Crystal, Theory, Electron barrier from the bottom layer into the top layer [eV]
MoSeTe/Mo0.5W0.5Te2 bilayer, r²SCAN+rVV10 with HSE06 band edges, 0.205
GaGeTe/MoSi2N4 bilayer, r²SCAN+rVV10 with HSE06 band edges, -0.177
MoSeTe/WTeS bilayer, r²SCAN+rVV10 with HSE06 band edges, 0.893
PtSTe/PtSe2 bilayer, r²SCAN+rVV10 with HSE06 band edges, 0.144